Crystal  Symmetry  Case  Theory  Remark  Result
4H-silicon carbide  -  Cl replacing C paired with As replacing Si, 4H polytype, charge -1, C1 but nearly Cs symmetry, atom: the defect's Cl, with 3 Si as neighbours  r2SCAN meta-GGA  -  largest eigenvalue of the on-site force-constant matrix (all other atoms held fixed) 13.7 eV/Å²; on-site force constant along the intermediate principal axis (all other atoms fixed) 7.88 eV/Å²; lowest eigenvalue of the single-atom Hessian (all other atoms frozen) 7.04 eV/Å²
rhombohedral lanthanum aluminate  R-3c  N replacing O paired with Hf replacing Al, charge 0, C1 symmetry, atom: the defect's N, with 1 Al, 1 Hf and 4 La as neighbours  r2SCAN meta-GGA  the structure changed as it relaxed  largest eigenvalue of the on-site force-constant matrix (all other atoms held fixed) 42.8 eV/Å²; on-site force constant along the intermediate principal axis (all other atoms fixed) 9.04 eV/Å²; lowest eigenvalue of the single-atom Hessian (all other atoms frozen) 8.33 eV/Å²
wurtzite aluminum nitride  -  H at an interstitial site paired with Y replacing Al, charge +1, Cs symmetry, atom: the defect's H, with 1 N as neighbours  r2SCAN meta-GGA  -  largest eigenvalue of the on-site force-constant matrix (all other atoms held fixed) 39.0 eV/Å²; on-site force constant along the intermediate principal axis (all other atoms fixed) 3.55 eV/Å²; lowest eigenvalue of the single-atom Hessian (all other atoms frozen) 3.02 eV/Å²; E_ZP(H) − E_ZP(D) in the harmonic approximation 91 meV
ZB gallium arsenide  -  H at an interstitial site paired with O replacing As, charge 0, C3v symmetry, atom: the defect's H, with 1 Ga as neighbours  r2SCAN meta-GGA  the cell may be too small  largest eigenvalue of the on-site force-constant matrix (all other atoms held fixed) 16.0 eV/Å²; on-site force constant along the intermediate principal axis (all other atoms fixed) 0.73 eV/Å²; lowest eigenvalue of the single-atom Hessian (all other atoms frozen) 0.72 eV/Å²; E_ZP(H) − E_ZP(D) in the harmonic approximation 53 meV
monoclinic zirconia  P21/c  Si replacing Zr paired with Hf replacing Zr, charge -1, C1 symmetry, atom: the defect's Si, with 3 O as neighbours  r2SCAN meta-GGA  -  largest eigenvalue of the on-site force-constant matrix (all other atoms held fixed) 34.2 eV/Å²; on-site force constant along the intermediate principal axis (all other atoms fixed) 25.7 eV/Å²; lowest eigenvalue of the single-atom Hessian (all other atoms frozen) 20.6 eV/Å²
HfZrO4 (HZO)  Pc  N replacing O paired with La replacing Zr, polar orthorhombic phase, Hf and Zr in alternate (001) planes, charge 0, at a 3-fold site of O, C1 symmetry, atom: the defect's N, with 1 O, 2 Zr, 1 Hf and 1 La as neighbours  r2SCAN meta-GGA  -  largest eigenvalue of the on-site force-constant matrix (all other atoms held fixed) 23.1 eV/Å²; on-site force constant along the intermediate principal axis (all other atoms fixed) 19.9 eV/Å²; lowest eigenvalue of the single-atom Hessian (all other atoms frozen) 6.30 eV/Å²
alpha-gallium nitride  -  Li at an interstitial site paired with Fe replacing Ga, charge 0, Cs symmetry, atom: the defect's Li, with 3 N, 5 Ga and 1 Fe as neighbours  r2SCAN meta-GGA  -  largest eigenvalue of the on-site force-constant matrix (all other atoms held fixed) 11.9 eV/Å²; on-site force constant along the intermediate principal axis (all other atoms fixed) 7.41 eV/Å²; lowest eigenvalue of the single-atom Hessian (all other atoms frozen) 5.44 eV/Å²
Si2N2O (disilicon dinitride oxide)  Cmc21  N vacancy paired with Al replacing Si, charge 0, C1 symmetry, atom: the defect's Al, with 1 O and 2 N as neighbours  r2SCAN meta-GGA  -  largest eigenvalue of the on-site force-constant matrix (all other atoms held fixed) 41.3 eV/Å²; on-site force constant along the intermediate principal axis (all other atoms fixed) 32.6 eV/Å²; lowest eigenvalue of the single-atom Hessian (all other atoms frozen) 4.36 eV/Å²
alpha-alumina  -  C replacing Al paired with C replacing Al, charge +4, Ci symmetry, atom: one of the defect's two C, with 3 O as neighbours  r2SCAN meta-GGA  -  largest eigenvalue of the on-site force-constant matrix (all other atoms held fixed) 74.5 eV/Å²; on-site force constant along the intermediate principal axis (all other atoms fixed) 58.8 eV/Å²; lowest eigenvalue of the single-atom Hessian (all other atoms frozen) 24.1 eV/Å²
β-gallium oxide  C2/m  Li replacing Ga paired with C replacing O, charge +2, at a 6-fold site of Ga, 3-fold site of O and a 4-fold site of O, C1 symmetry, atom: the defect's Li, with 4 O and 1 C as neighbours  r2SCAN meta-GGA  the structure may be metastable in r2SCAN  largest eigenvalue of the on-site force-constant matrix (all other atoms held fixed) 8.76 eV/Å²; on-site force constant along the intermediate principal axis (all other atoms fixed) 7.78 eV/Å²; lowest eigenvalue of the single-atom Hessian (all other atoms frozen) 2.84 eV/Å²